DFT results

| Compound | Symmetry | System | Functional | Mean lattice thermal conductivity at 300 K by the Boltzmann equation in a learned potential [W/(m K)] | Lattice thermal conductivity in its best direction at 300 K by the Boltzmann equation in a learned potential [W/(m K)] | Lattice thermal conductivity in its worst direction at 300 K by the Boltzmann equation in a learned potential [W/(m K)] | Ratio of the best direction's lattice thermal conductivity to the worst's at 300 K by the Boltzmann equation in a learned potential | Mean lattice thermal conductivity with one isotope of each element at 300 K by the Boltzmann equation in a learned potential [W/(m K)] | Mean width of the phonons, as a share of their frequency, at 300 K by the Boltzmann equation in a learned potential [%] |
|---|---|---|---|---|---|---|---|---|---|
| LuScPt2Sb2 | I-42d | temperature: 300, grain: 50 | Boltzmann equation in PET-MAD, on a structure that the potential relaxed and DFT didn't | 6.89 | 6.92 | 6.83 | 1.01 | 6.91 | 0.75 |
| MgBe3Se4 | P-43m | temperature: 300 | Boltzmann equation in PET-MAD, on a structure that the potential relaxed and DFT didn't | 30.82 | 30.82 | 30.82 | 1.00 | 35.56 | 0.58 |